Calculated properties

DD-PBE0 + transition-state theory with r2SCAN prefactors gives H interstitial in amorphous InGaZnO4 (cooling rate 270 K/ps) (168-atom sample no. 8) (remark: a learned potential made the glass; the activation energy is too high, to judge by measurements) a log10 diffusion coefficient (cm²/s) of the defect with charge +1 at T = 100 °C of -15.9, a log10 diffusion coefficient (cm²/s) of the defect with charge +1 at T = 200 °C of -12.9 and a log10 diffusion coefficient (cm²/s) of the defect with charge +1 at T = 300 °C of -10.9.